Computed values

- L12 Fe3Pt: PBEsol density of states within about 0.2 eV of the Fermi level 1.158 states/eV per atom, mean Fermi velocity 3.181 10⁵ m/s, spin polarisation near the Fermi level -36.70 %, shear modulus (Hill average) 59.78 GPa, Young's modulus (Hill average) 162.5 GPa, elastic constant C11 225.6 GPa
- Hg2 Li1 in No. 191: rVV10 volume 22.6 Å³ per atom